Computed values

GGA-PBEsol predicts that PbSnS2 [C2/m, No. 12] has a shortest nearest-neighbor distance of 2.864 Å.
GGA-PBEsol predicts that NaLiSb2Se4 [Cm, No. 8] has a shortest nearest-neighbor distance of 2.518 Å.
r²SCAN gives TiMo2S4 [C2/m, No. 12] a shortest nearest-neighbor distance of 2.365 Å.
GGA-PBEsol predicts that Ge2SiC [Cm, No. 8] has a shortest nearest-neighbor distance of 1.817 Å.
GGA-PBEsol gives monoclinic LiYO2 [P21/c, No. 14] a shortest nearest-neighbor distance of 1.894 Å.
GGA-PBEsol gives ZrTiO4 [P21/m] a shortest nearest-neighbor distance of 1.786 Å.
GGA-PBE gives ordered AlAs0.75Sb0.25 [Cm, No. 8] a shortest nearest-neighbor distance of 2.464 Å.
GGA-PBEsol gives ordered Hf0.5Ti0.5O2 [C2/m, No. 12] a shortest nearest-neighbor distance of 1.929 Å.
GGA-PBE gives K2PbSiTe4 [C2/m] a shortest nearest-neighbor distance of 2.783 Å.
GGA-PBEsol predicts that eta2-AlCu [C2/m] has a shortest nearest-neighbor distance of 2.378 Å.
GGA-PBEsol predicts that HfTa4C5 [C2/m, No. 12] has a shortest nearest-neighbor distance of 2.214 Å.
GGA-PBEsol predicts that ordered Sc0.5Al0.5N [Cm, No. 8] has a shortest nearest-neighbor distance of 1.858 Å.
GGA-PBEsol predicts that the (11-20) facet of δ-AuSn (film 4.3 angstroms in thickness) (remark: doubtful) has a shortest nearest-neighbor distance of 2.733 Å.
GGA-PBE gives Mg5ZnO6 [C2/m] a shortest nearest-neighbor distance of 2.105 Å.
GGA-PBEsol predicts that CoAs2 [P21/c, No. 14] has a shortest nearest-neighbor distance of 2.289 Å.
GGA-PBEsol predicts that NiCu [C2/m] has a shortest nearest-neighbor distance of 2.431 Å.
GGA-PBE predicts that monoclinic Li2SO4 has a shortest nearest-neighbor distance of 1.489 Å.
GGA-PBEsol predicts that PtPdSe4 [P21/c] has a shortest nearest-neighbor distance of 2.416 Å.
GGA-PBE predicts that TiWAl6 [C2/m, No. 12] has a shortest nearest-neighbor distance of 2.695 Å.
GGA-PBEsol gives VPtNi [C2/c, No. 15] a shortest nearest-neighbor distance of 2.576 Å.
r²SCAN predicts that NiAl5 [P2/m, No. 10] has a shortest nearest-neighbor distance of 2.586 Å.
LDA gives TiTaSi4 [P21/m] a shortest nearest-neighbor distance of 2.399 Å.
GGA-PBE gives Ni2PI [Cm] a shortest nearest-neighbor distance of 2.225 Å.
GGA-PBEsol predicts that HfZrO4 [Pc] has a shortest nearest-neighbor distance of 2.026 Å.
GGA-PBE predicts that ordered Hf0.5Ti0.5S2 [Pc, No. 7] has a shortest nearest-neighbor distance of 2.335 Å.
GGA-PBE gives ordered Ge0.5Si0.5O2 [P21, No. 4] a shortest nearest-neighbor distance of 1.623 Å.
r²SCAN predicts that HfCoNiSi2 [C2/m, No. 12] has a shortest nearest-neighbor distance of 2.220 Å.
GGA-PBEsol predicts that Ga2Al2GeO8 [C2/m, No. 12] has a shortest nearest-neighbor distance of 1.822 Å.
GGA-PBE predicts that SiO2 [Cc, No. 9] has a shortest nearest-neighbor distance of 1.616 Å.
GGA-PBEsol predicts that OsRuAl4 [C2/m, No. 12] has a shortest nearest-neighbor distance of 2.583 Å.
GGA-PBE predicts that alpha-NaVO3 [C2/c] has a shortest nearest-neighbor distance of 1.647 Å.
GGA-PBEsol gives NbW2CN2 [C2, No. 5] a shortest nearest-neighbor distance of 2.181 Å.